First-principles data

crystal; system; functional; remark; result
amorphous In-Zn oxide (In:Zn = 1:1); In atom (bonded to 5 O at 2.08 to 2.34 Å), defect-free, quenched sample 7; LAK on r2SCAN geometries; "such values missed their lab check, which had only other elements; a learned potential made the glass"; quadrupole coupling C_Q of ¹¹⁵In -175 MHz
amorphous In-Ga-O with In:Ga = 3:1; "In atom (bonded to 6 O; 3.85 Å from the defect) at an O vacancy with one H 2.3 Å away (charge -1; as H on metal; the missing O was bonded to 4 In; the metals nearest to the vacant site are Ga at 1.6 Å, In at 2.2 Å, In at 2.3 Å, In at 2.6 Å and In at 3.7 Å)"; HSE06 on r2SCAN geometries; "such values missed their lab check, which had only other elements; a learned potential made the glass; it may ionize in a larger cell; metals trap two of the electrons, and in HSE06 such forms are almost never as stable as charge +1"; quadrupole coupling C_Q of ¹¹⁵In -222 MHz
amorphous In-Zn oxide (In:Zn = 5:1); "In atom (bonded to 5 O; 3.15 Å from the defect) at interstitial H (charge +1; as a hydroxyl; nearest metals In at 2.6 Å, In at 2.8 Å, In at 2.9 Å, In at 2.9 Å and In at 3.1 Å)"; r2SCAN meta-GGA; "such values missed their lab check, which had only other elements; a learned potential made the glass"; "quadrupole coupling C_Q of ¹¹⁵In -191 MHz; field-gradient asymmetry η 0.52"
amorphous oxide with a metal composition of In:Ga:Zn = 2:3:1; "In atom (with a share of the trapped electrons; neighbours O at 2.15, 2.23, 2.23 and 2.38 Å; nearest metal Ga at 2.70 Å; 1.59 Å from the defect) at an O vacancy with one H 2.5 Å away (charge -1; as H on metal; the missing O was bonded to 2 In, 1 Ga and 1 Zn; the metals nearest to the vacant site are In at 1.6 Å, Ga at 1.7 Å, Zn at 2.3 Å, In at 2.6 Å and In at 3.5 Å)"; HSE06 on r2SCAN geometries; "such values missed their lab check, which had only other elements; a learned potential made the glass; metals trap two of the electrons, and in HSE06 such forms are almost never as stable as charge +1"; "quadrupole coupling C_Q of ¹¹⁵In -253 MHz; field-gradient asymmetry η 0.65"
amorphous oxide with a metal composition of In:Ga:Zn = 3:1:1; In atom (bonded to 6 O at 2.05 to 2.45 Å), defect-free, quenched sample 5; LAK on r2SCAN geometries; "such values missed their lab check, which had only other elements; a learned potential made the glass"; quadrupole coupling C_Q of ¹¹⁵In -396 MHz
amorphous oxide with a metal composition of In:Ga:Zn = 2:1:2; In atom (bonded to 5 O at 2.10 to 2.18 Å), defect-free, quenched sample 7; r2SCAN with semicore states; "such values missed their lab check, which had only other elements; a learned potential made the glass"; quadrupole coupling C_Q of ¹¹⁵In 180 MHz
amorphous In-Zn-O with In:Zn = 1:2; In atom (bonded to 6 O at 2.05 to 2.48 Å), defect-free, quenched sample 7; r2SCAN with semicore states; "such values missed their lab check, which had only other elements; a learned potential made the glass"; quadrupole coupling C_Q of ¹¹⁵In -291 MHz
amorphous InGaZnO4 of low density (5.24 g/cm³); "In atom (bonded to 5 O; 3.83 Å from the defect) at an O vacancy with one H 2.1 Å away (charge -1; as H on metal; the missing O was bonded to 2 Ga and 1 Zn; the metals nearest to the vacant site are Ga at 1.4 Å, Ga at 1.4 Å, Zn at 1.9 Å, Ga at 3.8 Å and In at 3.8 Å)"; HSE06 on r2SCAN geometries; "such values missed their lab check, which had only other elements; a learned potential made the glass; metals trap two of the electrons, and in HSE06 such forms are almost never as stable as charge +1"; quadrupole coupling C_Q of ¹¹⁵In 272 MHz
amorphous In-Zn-O with In:Zn = 1:3; "In atom (bonded to 6 O; to 5 O without the defect; 3.58 Å from the defect) at an O vacancy holding two H (charge 0; as two H on metals; the missing O was bonded to 3 In and 1 Zn; nearest metals In at 1.7 Å, Zn at 2.3 Å, In at 2.4 Å, In at 2.7 Å and In at 3.6 Å)"; HSE06 on r2SCAN geometries; "such values missed their lab check, which had only other elements; a learned potential made the glass; the sign means little, as η is near 1"; quadrupole coupling C_Q of ¹¹⁵In -237 MHz
amorphous In-Ga-O with In:Ga = 1:2; "In atom (bonded to 6 O; 3.57 Å from the defect) at an O vacancy holding one H (charge +1; as H on metal; the missing O was bonded to 2 Ga; nearest metals Ga at 1.8 Å, Ga at 2.0 Å, Ga at 2.7 Å, In at 3.3 Å and In at 3.6 Å)"; HSE06 on r2SCAN geometries; "such values missed their lab check, which had only other elements; a learned potential made the glass"; quadrupole coupling C_Q of ¹¹⁵In 234 MHz
amorphous oxide with a metal composition of In:Ga:Zn = 2:1:3; "In atom (bonded to 5 O; 2.76 Å from the defect) at interstitial H (charge +1; as a hydroxyl; nearest metals In at 2.7 Å, In at 2.8 Å, Zn at 2.8 Å, Zn at 2.8 Å and Ga at 3.1 Å)"; r2SCAN meta-GGA; "such values missed their lab check, which had only other elements; a learned potential made the glass; includes a lasting rearrangement of the glass"; "quadrupole coupling C_Q of ¹¹⁵In -163 MHz; field-gradient asymmetry η 0.83"
amorphous oxide with a metal composition of In:Ga:Zn = 3:1:2; "In atom (bonded to 5 O; 2.84 Å from the defect) at interstitial H (charge -1; as H on metal; nearest metals Zn at 1.7 Å, In at 1.8 Å, In at 2.8 Å, In at 2.8 Å and Ga at 3.4 Å)"; HSE06 on r2SCAN geometries; "such values missed their lab check, which had only other elements; a learned potential made the glass; usually not the lowest form at this charge"; quadrupole coupling C_Q of ¹¹⁵In -358 MHz
amorphous In-Ga-O with In:Ga = 2:1; "In atom (bonded to 6 O; to 5 O without the defect; 3.80 Å from the defect) at an O vacancy holding one H (charge +1; as H on metal; the missing O was bonded to 2 In and 2 Ga; nearest metals In at 1.9 Å, Ga at 2.0 Å, In at 2.1 Å, Ga at 2.9 Å and Ga at 3.6 Å)"; r2SCAN meta-GGA; "such values missed their lab check, which had only other elements; a learned potential made the glass; includes a lasting rearrangement of the glass"; "quadrupole coupling C_Q of ¹¹⁵In 46 MHz; field-gradient asymmetry η 0.32"
amorphous In-Zn oxide (In:Zn = 2:1); "In atom (bonded to 5 O; to 6 O without the defect; 2.73 Å from the defect) at an O vacancy holding two H (charge +2; as one H on metal and a hydroxyl; the missing O was bonded to 4 In; nearest metals In at 2.1 Å, In at 2.3 Å, In at 2.3 Å, In at 2.7 Å and Zn at 3.7 Å)"; HSE06 on r2SCAN geometries; "such values missed their lab check, which had only other elements; a learned potential made the glass"; quadrupole coupling C_Q of ¹¹⁵In -126 MHz
amorphous In-Ga-Zn oxide (In:Ga:Zn = 10:1:1); "In atom (bonded to 5 O; 3.95 Å from the defect) (the higher in coupling of 2 such) at an O vacancy (charge +2; the missing O was bonded to 4 In; nearest metals In at 2.1 Å, In at 2.4 Å, In at 2.4 Å, In at 2.7 Å and In at 3.6 Å)"; r2SCAN meta-GGA; "such values missed their lab check, which had only other elements; a learned potential made the glass"; "quadrupole coupling C_Q of ¹¹⁵In 192 MHz; field-gradient asymmetry η 0.72"
amorphous In-Ga-O with In:Ga = 1:1; "In atom (bonded to 4 O and 1 H; to 5 O without the defect; 1.89 Å from the defect) at an O vacancy holding one H (charge +1; as H on metal; the missing O was bonded to 1 In and 2 Ga; nearest metals Ga at 1.6 Å, In at 2.2 Å, Ga at 2.8 Å, In at 3.4 Å and Ga at 3.6 Å)"; LAK on r2SCAN geometries; "such values missed their lab check, which had only other elements; a learned potential made the glass; includes a lasting rearrangement of the glass; the sign means little, as η is near 1"; quadrupole coupling C_Q of ¹¹⁵In 249 MHz
amorphous In-Ga-Zn oxide (In:Ga:Zn = 5:1:3); "In atom (bonded to 6 O; 3.27 Å from the defect) at interstitial H (charge -1; as H on metal; nearest metals Zn at 1.7 Å, In at 1.9 Å, In at 2.7 Å, In at 3.3 Å and Ga at 3.3 Å)"; HSE06 on r2SCAN geometries; "such values missed their lab check, which had only other elements; a learned potential made the glass; usually not the lowest form at this charge"; quadrupole coupling C_Q of ¹¹⁵In -240 MHz
non-crystalline In2O3; In atom (bonded to 4 O at 2.04 to 2.12 Å) (the higher in coupling of 2 such), defect-free, quenched sample 7; r2SCAN with semicore states; "such values missed their lab check, which had only other elements; a learned potential made the glass"; quadrupole coupling C_Q of ¹¹⁵In 288 MHz
amorphous oxide with a metal composition of In:Ga:Zn = 4:1:1; In atom (bonded to 6 O at 2.05 to 2.57 Å), defect-free, quenched sample 5; LAK on r2SCAN geometries; "such values missed their lab check, which had only other elements; a learned potential made the glass; the sign means little, as η is near 1"; quadrupole coupling C_Q of ¹¹⁵In -220 MHz
amorphous oxide with a metal composition of In:Ga:Zn = 3:2:1; "In atom (bonded to 5 O; 2.93 Å from the defect) at interstitial H (charge -1; as a hydroxyl; nearest metals Ga at 2.5 Å, In at 2.7 Å, In at 2.9 Å, In at 2.9 Å and In at 3.0 Å)"; r2SCAN meta-GGA; "such values missed their lab check, which had only other elements; a learned potential made the glass; it may ionize in a larger cell; metals trap two of the electrons, and in HSE06 such forms are almost never as stable as charge +1; includes a lasting rearrangement of the glass"; "quadrupole coupling C_Q of ¹¹⁵In -62 MHz; field-gradient asymmetry η 0.23"
amorphous In-Zn oxide (In:Zn = 1:5); "In atom (with a share of the trapped electrons; neighbours O at 2.15, 2.22, 2.25 and 2.49 Å; nearest metal Zn at 2.61 Å; 2.44 Å from the defect) at an O vacancy holding one H (charge -1; as H on metal; the missing O was bonded to 2 In and 2 Zn; nearest metals Zn at 1.8 Å, In at 2.3 Å, In at 2.4 Å, Zn at 2.7 Å and Zn at 3.6 Å)"; HSE06 on r2SCAN geometries; "such values missed their lab check, which had only other elements; a learned potential made the glass; it may ionize in a larger cell; metals trap two of the electrons, and in HSE06 such forms are almost never as stable as charge +1"; "quadrupole coupling C_Q of ¹¹⁵In -345 MHz; field-gradient asymmetry η 0.62"
amorphous oxide with a metal composition of In:Ga:Zn = 5:1:6; "In atom (with a share of the trapped electrons; neighbours O at 2.07, 2.17 and 2.18 Å; nearest metal In at 2.89 Å; 1.57 Å from the defect) at an O vacancy with one H 2.6 Å away (charge -1; as H on metal; the missing O was bonded to 2 In and 2 Zn; the metals nearest to the vacant site are In at 1.6 Å, In at 1.9 Å, Zn at 2.6 Å, Zn at 2.7 Å and Zn at 2.9 Å)"; HSE06 on r2SCAN geometries; "such values missed their lab check, which had only other elements; a learned potential made the glass; it may ionize in a larger cell; metals trap two of the electrons, and in HSE06 such forms are almost never as stable as charge +1"; "quadrupole coupling C_Q of ¹¹⁵In -398 MHz; field-gradient asymmetry η 0.72"
amorphous oxide with a metal composition of In:Ga:Zn = 1:4:1; "In atom (bonded to 6 O; 3.55 Å from the defect) at an O vacancy holding one H (charge -1; as H on metal; the missing O was bonded to 1 In and 2 Ga; nearest metals Ga at 1.8 Å, Ga at 2.0 Å, In at 2.5 Å, Zn at 3.3 Å and Ga at 3.4 Å)"; HSE06 on r2SCAN geometries; "such values missed their lab check, which had only other elements; a learned potential made the glass; it may ionize in a larger cell; metals trap two of the electrons, and in HSE06 such forms are almost never as stable as charge +1"; quadrupole coupling C_Q of ¹¹⁵In 141 MHz